compound	symmetry	case	theory	remark	result
Ga₇AlAs₈	F-43m	palladium substituting for aluminum (Pd_Al), alloy with an ordered atomic arrangement	r²SCAN	this charge state isn't settled	Bader charge of the Pd atom (defect charge +1) -0.11 e
BiSbTe₃	P2/m	palladium in an interstitial position (Pdᵢ), alloy with an ordered atomic arrangement	r2SCAN+rVV10	-	Bader charge of the Pd atom (defect charge 0) -0.27 e